Simulation summary

Experimentally, KO3Cl (P21/m) has a refractive index of 1.409 (monoclinic, at 589 nm, lower of two listed indices). We ran r2SCAN+D4 on monoclinic KO3Cl in P2_1/m and found that its lowest optical phonon frequency at Γ (imaginary shown as negative) is 56.81 cm-1, its ε_∞ (isotropic average) is 2.267 and its orientationally averaged refractive index in the long-wavelength limit is 1.506.

We ran SevenNet-0 (machine-learned potential) on ordered HgS0.5Se0.5 in P3m1 (-1% (0001) biaxial strain) and found that its lowest optical phonon frequency at Γ (imaginary shown as negative) is 21.30 cm-1.

When hexagonal MoTe2 (+4.5% (0001) biaxial strain) is calculated with DFT (LDA), the lowest optical phonon frequency at Γ (imaginary shown as negative) is 26.27 cm-1.

When HfTa5C6 in P-3m1 is calculated with PET-OMAD-S (machine-learned potential), the lowest optical phonon frequency at Γ (imaginary shown as negative) is 71.55 cm-1.

We ran DFT (r2SCAN) on ordered Ge0.25Si0.75O2 in Immm (-1.5% (010) biaxial strain) and found that its lowest optical phonon frequency at Γ (imaginary shown as negative) is 203.9 cm-1.

When a nanosheet of TiSnSe4 (biaxially strained in plane by +1.5%) is calculated with PET-OMat-S (machine-learned potential), the lowest optical phonon frequency at Γ (imaginary shown as negative) is -85.66 cm-1.

We ran MACE-MPA-0 (machine-learned potential) on Bi2TiAlO6 in I4/m and found that its lowest optical phonon frequency at Γ (imaginary shown as negative) is -59.46 cm-1.

We ran DFT (PBE) on A15 Zr3Au in Pm-3n and found that its lowest optical phonon frequency at Γ (imaginary shown as negative) is 85.13 cm-1.